At the PBEsol level, one Cu adatom on the Mo(110) surface biaxially compressed by 1.5% (remark: the same calculation in r2SCAN+rVV10 missed its lab check on metal adatoms) shows an adsorption energy from the free atom (negative if bound) of -3.730 eV.
At the PBEsol on r2SCAN geometries level, the intrinsic (111) stacking fault in a random A1-type Al₀.₉₁₇Ge₀.₀₈₃ solid solution (without segregation) (remark: the same calculation in r2SCAN missed its lab check) shows a fault energy of 95.7 mJ/m².
At the r2SCAN level, a Rh dopant on a Co site in B20 cobalt monosilicide [P2₁3] (remark: not checked against measurements) shows a lowest principal value of the elastic dipole (positive if it expands the crystal) of 7.7 eV, a middle principal value of the elastic dipole (positive if it expands the crystal) of 7.7 eV and a highest principal value of the elastic dipole (positive if it expands the crystal) of 9.2 eV.
According to r2SCAN, the Ir(111)/bcc Ta(110) CSL heterointerface containing P (substituting on the most compressed Ir site, one solute atom per 0.77 nm², matched at 6:5 surface cells, rotated by 19.5°, Ta strained by 0.8% and -1.3%) (remark: not checked against measurements; an idealized interface, with no sites tried inside the Ta) has a segregation energy from a substitutional site in bulk Ir (negative if bound) of -0.57 eV.
At the LAK on r2SCAN geometries level, a Zn atom (bonded to 4 O; 3.49 Å from the defect) at an O vacancy holding one H (charge +1; as H on metal; the missing O was bonded to 2 In and 2 Zn; nearest metals Zn at 1.8 Å, Zn at 1.9 Å, In at 2.2 Å, In at 2.6 Å and Ga at 3.4 Å) in amorphous oxide with a metal composition of In:Ga:Zn = 2:1:2 (remark: such values missed their lab check; a learned potential made the glass; the sign means little, as η is near 1) shows a quadrupole coupling C_Q of ⁶⁷Zn of -9.2 MHz.
At the LAK + Boltzmann transport with a constant mean free path level, famatinite-type Cu₃AsSe₄ (r2SCAN structure) (remark: the same calculation in r2SCAN missed its lab check; a component's sign depends on the scattering that is assumed) shows an ordinary weak-field Hall coefficient at 295 K (negative if electron-like) (field along a) of 15.8 ×10⁻¹⁰ m³/C, an ordinary weak-field Hall coefficient at 295 K (negative if electron-like) (field along c) of 3.65 ×10⁻¹⁰ m³/C and an ordinary weak-field Hall coefficient at 295 K (negative if electron-like) (averaged over directions) of 11.8 ×10⁻¹⁰ m³/C.
At the optB88-vdW//rev-vdW-DF2 level, Al(N(CH₃)₂)3F* → Al(N(CH₃)₂)3* + F* on the Al-terminated γ-TiAl(110) surface (remark: the same calculation in rev-vdW-DF2 missed its lab check) shows an activation barrier from the adsorbed reactant of 0.72 eV.
At the r2SCAN-D4//ωB97X-D3(BJ) level, dissociative electron attachment to gas-phase CHCl₂I yielding I⁻ and CHCl₂ (remark: not checked against measurements) shows a thermochemical threshold energy at 0 K of -1.32 eV.
According to rev-vdW-DF2//r2SCAN+rVV10, the ligand transfer F* + AlCl(CH3)2 → Cl* + AlF(CH3)2, which hands Cl to a top Hf atom (originally bonded to 5 F and 3 O) on fluorinated m-HfO₂(-111) with 18.3 F/nm² (1.31 nm² cell) (remark: not checked against measurements; the starting site has a lower form; the surface is metastable, as it has a lower form) has an adsorption energy before reaction (negative if bound) of -1.16 eV and a reaction energy (from the separated reactants to the adsorbed products, before desorption) of -0.73 eV.
According to HSE06 on r2SCAN geometries, an O vacancy (charge +1; the missing O was bonded to 3 In; nearest metals In at 2.1 Å, In at 2.4 Å, In at 3.2 Å, In at 3.3 Å and Ga at 3.5 Å) in amorphous oxide with a metal composition of In:Ga:Zn = 3:2:1 (remark: not checked against measurements; a learned potential made the glass; it may ionize in a larger cell; this form is never the stable one in HSE06) has a standard deviation of the whole ESR pattern from In, Ga and H hyperfine splittings of 269.2 mT, a standard deviation of the whole ESR pattern from In, Ga and H hyperfine splittings (without the nucleus that adds most) of 97.6 mT and a participation ratio of the spin (as a share of a cell of about 170 atoms) of 0.093.
According to r2SCAN-D4//ωB97X-D3(BJ), the gas-phase protolysis Ti(N(CH3)2)4 + N2H4 → Ti(N(CH3)2)3(NH2NH) + HN(CH3)2 (remark: the same calculation in ωB97M-V missed its lab check on transition metals' reaction enthalpies) has a reaction enthalpy at 298 K of -12.3 kJ/mol.
At the harmonic transition-state theory on r2SCAN+rVV10//rev-vdW-DF2 level, the reaction step from IrCl₃* and Si(CH₃)₃* to IrCl₂* and SiCl(CH₃)₃* on the Ir(111) facet (remark: the same calculation in rev-vdW-DF2 missed its lab check on barriers) shows a log10 of the forward rate constant in s⁻¹ (200 °C, per site at unit coverages) of -4.2, a log10 of the forward rate constant in s⁻¹ (300 °C, per site at unit coverages) of -1.2 and a log10 of the forward rate constant in s⁻¹ (400 °C, per site at unit coverages) of 1.0.
According to HSE06 on r2SCAN geometries, an O atom (bonded to 1 In, 1 Ga and 1 Zn at 1.83 to 2.12 Å) in amorphous InGaZnO4 of low density (4.75 g/cm³) (defect-free, quenched sample 8) (remark: such values missed their lab check; a learned potential made the glass) has a quadrupole coupling C_Q of ¹⁷O of 5.36 MHz.
According to PBEsol on rescaled r2SCAN geometries, cleavage through a sheet of Ge on Rh sites in the (111) plane of Rh [Fm-3m] (4.0 Ge per nm² or 1 per 4 primitive cells of the plane, neutral cell, cut between atomic planes 2.19 Å apart) (remark: not checked against measurements) has a change in the rigid work of separation per Ge atom (from the pure crystal's) of -0.84 eV, a peak traction (in rigid separation, estimated at r2SCAN's peak opening) of 33.7 GPa and a relative change in the peak traction (from the pure crystal's, estimated at r2SCAN's peak opening) of -10.9 %.
According to r2SCAN, H interstitial in amorphous In-Ga-Zn-O (In:Ga:Zn = 5:1:3) (charge +1, as a hydroxyl whose O is bonded to In at 2.19 Å, In at 2.21 Å, In at 2.44 Å, with the next O 2.44 Å from H) (remark: a learned potential made the glass; this method's wavenumbers just missed their lab check) has a harmonic O-H stretch wavenumber of 3718 cm-1, a O-H bond length of 0.966 Å and a Bader charge of H of 0.55 e.
At the LC-ωPBE-D3(BJ)/SMD//B3LYP-D4 with no outer waters and a literature proton hydration energy level, the aqueous half-reaction [CoCl4(H2O)2]⁻ + e⁻ ⇌ [CoCl4]²⁻ + 2 H2O (remark: the same calculation in ωB97M-V/SMD missed its lab check; the method's mean absolute error on like measurements is 0.44 V; a closed shell was kept, though an open one is lower; a structure keeps a stray imaginary mode) shows a standard reduction potential vs SHE of 2.21 V.
According to scalar-relativistic ωB97M-V, an isolated Zr⁰–Lu⁰ atom pair (lowest electronic state found, relative to the separate atoms) (remark: not checked against measurements) has an interaction energy (2.4 Å apart) of -0.832 eV.
At the LAK on r2SCAN geometries level, an O atom (bonded to 2 In and 2 Ga; 3.34 Å from the defect) at interstitial H (charge -1; as a hydroxyl; nearest metals Ga at 2.5 Å, In at 2.5 Å, Ga at 2.5 Å, Ga at 2.8 Å and In at 2.9 Å) in amorphous indium gallium oxide with an atomic In:Ga ratio of 1:5 (remark: such values missed their lab check; a learned potential made the glass; metals trap two of the electrons, and in HSE06 such forms are almost never as stable as charge +1) shows a quadrupole coupling C_Q of ¹⁷O of -4.23 MHz.
According to ωB97M-V//ωB97X-D3(BJ), the gas-phase dissociation GeMe3(SiH3)⁺ → GeMe2(SiH3) + CH3⁺ (remark: not checked against measurements) has a dissociation energy at 0 K of 4.51 eV.
At the optB86b-vdW level, bilayer H-MoTe₂ with 3R-type AbA BcB stacking (at +1% biaxial strain, sites lettered from the bottom, anions in capitals) (remark: not checked against measurements; sensitive to the choice of valence shells) shows an interlayer spacing between the facing atomic planes of 3.418 Å.
At the PBE0-D3(BJ)//ωB97X-D3(BJ) level, the production of OH⁻ plus SeO by dissociative attachment of a free electron to vapor-phase SeO(OH) (remark: not checked against measurements) shows a thermochemical threshold energy at 0 K of 0.97 eV.
According to transition-state theory on HSE06-D3(BJ)//r2SCAN+rVV10, H2O adsorbed on a full inhibitor layer of 3-hexyne (bound by hexyne + H* → C6H11*; 3.0 per nm²) on hydroxylated monoclinic ZrO₂ (-111) surface with a bridging OH density of 4.5 nm⁻² (1.33 nm² cell, gas at 10 Pa) (remark: r2SCAN+rVV10 missed its lab check on layers' densities and losses) has a log10 of the equilibrium fractional coverage by the intact molecule, ignoring reactions (250 °C) of -1.7.
According to r2SCAN+rVV10, a surface O atom (bonded to H and Si, and to B of the adsorbate; donating an H bond to O; 0.1 Å below the adsorbate-free surface's top heavy atom) beside intact adsorbed BCl3 on Si(100)-(2×1), with one OH and one H on each dimer, and every OH on the same side of the row (coverage 0.85 per nm²) (remark: at best metastable, as a reacted form is lower) has a bond length O-H of 0.99 Å, a bond length O-Si of 1.77 Å, a bond length O-B (to the adsorbate) of 1.52 Å and a hydrogen-bond length from H to its acceptor (donated to O) of 1.82 Å.
At the PBEsol + defect scattering theory level, Mg on Mo's site in Mo3Al [Pm-3n] (remark: not checked against measurements) shows a residual resistivity in the dilute limit of 43.1 μΩ cm per at.%.
According to PBEsol on r2SCAN geometries, Zn on Ta's site in amorphous Ta4N5 (mean over sites) (remark: not checked against measurements; a learned potential made the glass) has a substitution energy (against bulk Zn and bulk Ta) of 2.15 eV.
At the r2SCAN level, a Si dopant on a B site adjacent to interstitial H in h-boron nitride [P6₃/mmc] (at the measured lattice, charge 0, C3v symmetry, local vibrational mode: the only one, mainly a stretch of Si-H) shows a share of the mode's kinetic energy (on the defect's H) of 0.97, a share of the mode's kinetic energy (on a Si 1.44 Å from the defect's H) of 0.03 and an angle of the motion from the c axis (for the defect's H) of 1 degrees.
According to ωB97M-V//r2SCAN+rVV10, the reaction Al(hfac)2* + F* + Hhfac(g) → Al(hfac)3* + HF(g) at a top Al atom (originally bonded to 5 F) on amorphous AlF₃ (a-AlF₃) (1.39 nm² cell) (remark: not checked against measurements; a state may be metastable; crowded by its periodic images; one site of one small amorphous model) has a reaction energy of the ligand's uptake of 0.57 eV.
At the PBEsol on HSE06 geometries level, a C dopant on a Si site adjacent to a Si vacancy defect in zincblende SiGe (an ordered alloy, charge +1, spin 1/2, about Cs symmetry, nucleus: Si with 4 Ge at 2.40 to 2.41 Å, 6.12 Å from the atom with the most spin, mean of 2 alike) (remark: sensitive to the k-mesh; the isotropic part lacks core polarization) shows an isotropic ²⁹Si hyperfine coupling a of -7.40 MHz and an axial ²⁹Si hyperfine coupling b (A∥ = a + 2b) of -1.25 MHz.
At the CCSD(T)//PBE0-D3(BJ) level, the gas-phase reaction cyclo[CH2CH2CH2CH2CH2CH2CHCH] → cyclo[CH2CH2CH2CH2CHCHCHCH] + H2 (remark: not checked against measurements) shows a reaction enthalpy at 298 K of 88.7 kJ/mol.
According to PBE0-D3(BJ)//ωB97X-D3(BJ), the CFBr₂ + Br⁺ + 2e⁻ channel in the electron ionization of gas-phase CFBr₃ has a thermochemical threshold energy at 0 K of 14.18 eV.
At the LDA on rescaled PBEsol geometries level, a kink in the step along [011] on the (100) surface of elemental silver (Ag) [Fm-3m] (unreconstructed, from the vicinal (29 -5 3) surface with kinks 11.5 Å apart and terraces 10.4 Å wide) (remark: the same calculation in r2SCAN+rVV10 missed its lab check; not converged with the slab's thickness or the k-mesh) shows a kink formation energy of 107 meV, a mean distance between thermal kinks (estimated at 25 °C for independent kinks) of 9.6 nm, a mean distance between thermal kinks (estimated at 200 °C for independent kinks) of 2.3 nm and a mean distance between thermal kinks (estimated at 400 °C for independent kinks) of 1.2 nm.
According to rev-vdW-DF2, CH₃NH* → CH₃* + NH* on Ru(10-11) has a C-N distance in the transition state (breaking bond) of 1.94 Å, a magnitude of the transition state's imaginary frequency (rigid slab) of 575 cm-1, a net Bader charge on the adsorbate in the transition state of -0.46 e and a zero-point correction to the forward barrier of -0.12 eV.